| compound | symmetry | case | functional | remark | result | measured |
|---|---|---|---|---|---|---|
| ZrZnGa2 | #123 | at 1.5 GPa | r2SCAN+SOC | - | N(E) within ~0.2 eV of E_F 0.218 states/eV per atom; mean Fermi velocity ⟨v_F⟩ 9.853 10⁵ m/s | - |
| Co2NbSi2 | #139 | - | r2SCAN+SOC | - | N(E) within ~0.2 eV of E_F 0.441 states/eV per atom | - |
| IrPdCuGa | #216 | at 10 GPa | optPBE-vdW | - | N(E) within ~0.2 eV of E_F 0.347 states/eV per atom; mean Fermi velocity ⟨v_F⟩ 5.740 10⁵ m/s | - |
| CaPdGa2Ge | I4mm | - | r2SCAN-L | - | N(E) within ~0.2 eV of E_F 0.305 states/eV per atom | - |
| SrScNiAs2 | #119 | - | HSE06 | - | N(E) within ~0.2 eV of E_F 0.528 states/eV per atom | - |
| Cd4Co | #87 | +0.75% biaxial strain in the (001) plane | HSEsol | - | N(E) within ~0.2 eV of E_F 0.253 states/eV per atom; energy difference ΔE with respect to the unstrained lattice 0.603 meV/atom; direction-averaged in-plane stress σ_ip (positive for tension) 0.678 GPa | - |
| WPtCu | #129 | - | LDA | - | N(E) within ~0.2 eV of E_F 0.460 states/eV per atom | - |
| Ta5W | #123 | - | HSEsol | - | N(E) within ~0.2 eV of E_F 0.904 states/eV per atom | - |
| Ta2Nb2CN | #156 | +1% biaxial strain in the (11-20) plane | AM05 | - | N(E) within ~0.2 eV of E_F 0.380 states/eV per atom; energy difference ΔE with respect to the unstrained lattice 4.098 meV/atom; direction-averaged in-plane stress σ_ip (positive for tension) 4.972 GPa | - |
| Hf3TaN4 | #123 | on the lattice of Hf3ZrN4 | SCAN | - | N(E) within ~0.2 eV of E_F 0.291 states/eV per atom | - |
| CaRh3SnGe | #187 | - | LDA | doubtful | N(E) within ~0.2 eV of E_F 0.351 states/eV per atom | - |
| La2PdCu | Fm-3m | - | r2SCAN+SOC | - | N(E) within ~0.2 eV of E_F 0.865 states/eV per atom | - |
| Ni8Sn | #139 | +1.5% biaxial strain in the (001) plane | r²SCAN | - | N(E) within ~0.2 eV of E_F 1.107 states/eV per atom; degree of spin polarisation around E_F -65.77 %; largest local spin magnetic moment μ_spin 0.650 Bohr magnetons; energy difference ΔE with respect to the unstrained lattice 3.770 meV/atom; direction-averaged in-plane stress σ_ip (positive for tension) 3.321 GPa | - |
| CaMgPd6 | #123 | - | r²SCAN | - | N(E) within ~0.2 eV of E_F 0.822 states/eV per atom | - |
| HfCuRhIn | #216 | - | r²SCAN | - | N(E) within ~0.2 eV of E_F 0.562 states/eV per atom; mean Fermi velocity ⟨v_F⟩ 4.534 10⁵ m/s; direction-averaged ω_p 4.382 eV; direction-averaged ρλ 12.32 10⁻¹⁶ Ω m² | - |
| Ta2NbRu | #123 | - | OFR2 | - | N(E) within ~0.2 eV of E_F 0.497 states/eV per atom; mean Fermi velocity ⟨v_F⟩ 5.600 10⁵ m/s | - |
| Zr2Al | #140 | +3% uniaxial strain along [100] | HSE06 | - | N(E) within ~0.2 eV of E_F 0.853 states/eV per atom; energy difference ΔE with respect to the unstrained lattice 5.177 meV/atom; stress along the uniaxial loading direction (positive for tension) 2.853 GPa | - |
| CoSn2 | Fm-3m | -1% biaxial strain in the (001) plane | PBEsol | - | N(E) within ~0.2 eV of E_F 0.560 states/eV per atom; mean Fermi velocity ⟨v_F⟩ 5.741 10⁵ m/s; energy difference ΔE with respect to the unstrained lattice 2.412 meV/atom; direction-averaged in-plane stress σ_ip (positive for tension) -2.003 GPa | - |
| MoPt3Al2 | P4/mmm | on the lattice of MoRh3Al2 | BEEF-vdW | - | N(E) within ~0.2 eV of E_F 0.647 states/eV per atom | - |
| TiSeTe | #156 | on the lattice of MnSeTe | HSE06 | - | N(E) within ~0.2 eV of E_F 0.227 states/eV per atom; mean Fermi velocity ⟨v_F⟩ 2.650 10⁵ m/s | - |
| Sc3PdGa2 | #123 | - | LDA | - | N(E) within ~0.2 eV of E_F 0.483 states/eV per atom | - |
| CaLa2SnN | P4/mmm | - | rev-vdW-DF2 | - | N(E) within ~0.2 eV of E_F 0.429 states/eV per atom | - |
| Ta4Nb3Ti | P4/mmm | - | r²SCAN | - | N(E) within ~0.2 eV of E_F 1.536 states/eV per atom | - |
| Heusler-type trimanganese silicide | - | -3.6% uniaxial strain along [001], other dimensions held | AM05+SOC | - | N(E) within ~0.2 eV of E_F 1.141 states/eV per atom; largest local spin magnetic moment μ_spin 1.933 Bohr magnetons; largest magnitude of the atomic orbital moment μ_L 0.009 Bohr magnetons | unstrained Mn3Si (D0_3, Fm-3m): ordered moment 1.72 μB (for Mn, 4.2 K, C site) |
| CoPtSe4 | #10 | -3% uniaxial strain along [010] | PBEsol | - | N(E) within ~0.2 eV of E_F 0.386 states/eV per atom | - |
| MgAl | #221 | - | r2SCAN+SOC | - | N(E) within ~0.2 eV of E_F 0.338 states/eV per atom | - |
| TmBi2O4Br | #123 | - | PBEsol+U | - | N(E) within ~0.2 eV of E_F 0.655 states/eV per atom; degree of spin polarisation around E_F -86.78 %; largest local spin magnetic moment μ_spin 1.816 Bohr magnetons | - |
| MgSc2In | #47 | - | WC | - | N(E) within ~0.2 eV of E_F 0.959 states/eV per atom | - |
| HfVGe | P4/nmm | - | r2SCAN-L | - | N(E) within ~0.2 eV of E_F 0.395 states/eV per atom | - |
| CaPd2Sb | #166 | - | r²SCAN | - | N(E) within ~0.2 eV of E_F 0.428 states/eV per atom; mean Fermi velocity ⟨v_F⟩ 6.377 10⁵ m/s; direction-averaged ω_p 5.184 eV; in-plane Drude plasma frequency 6.039 eV; direction-averaged ρλ 14.19 10⁻¹⁶ Ω m²; (ρλ)_ab 11.12 10⁻¹⁶ Ω m² | - |
| Sc2InS | #166 | - | LDA (VWN) | - | N(E) within ~0.2 eV of E_F 0.521 states/eV per atom; mean Fermi velocity ⟨v_F⟩ 4.071 10⁵ m/s | - |
| Au5SiP | #123 | - | LDA | - | N(E) within ~0.2 eV of E_F 0.291 states/eV per atom | - |